When a (201) slab of Rb-Cu-Au compound RbCuAu4 [Cmmm] is calculated with r²SCAN, the E_surf is 0.7 J m⁻².